DFT results

formula; symmetry; system; method; remark; result
Y₂RhSi₂; -; film with its surfaces parallel to the (100) planes, roughly 13 angstroms thick, using the ordered phase's crystallographic axes, outermost yttrium atoms replaced by lanthanum; PBEsol; -; density of electronic states g(E) within roughly 0.2 eV on either side of the Fermi level 0.657 states/eV per atom
TaMoSi; -; film with its surfaces parallel to the (010) planes, t_film ≈ 12 Å, surface ∥ parent {100}_tet, Ti replacing the outermost Ta; r²SCAN; -; "density of electronic states g(E) within roughly 0.2 eV on either side of the Fermi level 0.591 states/eV per atom; spin polarization near the Fermi level 7.66 %; highest spin moment of any atom 0.795 Bohr magnetons"
tetragonal SrZn₂GeSi(100); I4mm; 8.7 Å thin film; N12; doubtful; density of electronic states g(E) within roughly 0.2 eV on either side of the Fermi level 0.309 states/eV per atom
cubic TiPdNiSn(110); F4̄3m; 6.6 Å thin film; r²SCAN; -; density of electronic states g(E) within roughly 0.2 eV on either side of the Fermi level 0.884 states/eV per atom